Computed values

At the DFT-PBEsol level, rhombohedral PbZn4SSe4 (space group R3m, #160) shows a V/N of 24.1 Å³/atom.

At the AM05 level, Pb4MgS5 (space group R-3m) (at 1 GPa) shows a V/N of 23.8 Å³/atom.

According to MACE-MPA-0 (machine-learned potential), trigonal GeSiCSn (space group P3m1, #156) (at 5 gigapascals) has a V/N of 17.9 Å³/atom.

According to rVV10, rhombohedral BiGaSeTe2 (space group R-3m, #166) has a V/N of 30.4 Å³/atom.

At the SevenNet-0+D3(BJ) (machine-learned potential) level, tetragonal Cd2SiS4 (space group I-42m, #121) shows a V/N of 23.9 Å³/atom.

At the SevenNet-l3i5 (machine-learned potential) level, antiperovskite Mn3SnN (space group Pm-3m, #221) shows a V/N of 11.7 Å³/atom.

At the DFT-HSE06 level, WMoC2 (space group P-6) shows a V/N of 10.9 Å³/atom.

According to DFT-r2SCAN, rhombohedral SrIrGe2 (space group R-3m, #166) has a V/N of 21.2 Å³/atom.

According to DFT-r2SCAN, rhombohedral LaPt2Si (space group R-3m, #166) has a V/N of 20.3 Å³/atom.

At the DFT-HSE06 level, monoclinic KClF2 (space group C2/m, #12) (remark: doubtful: it relaxed to a cell whose proportions differ from the given one's by over 8%) shows a V/N of 23.4 Å³/atom.

At the PET-OMAD-S (machine-learned potential) level, hexagonal Cd3Ag3Al2 (space group P-62m, #189) shows a V/N of 19.0 Å³/atom.

At the DFT-r2SCAN level, triclinic Li6Br2I3Cl (space group P1, #1) shows a V/N of 27.9 Å³/atom.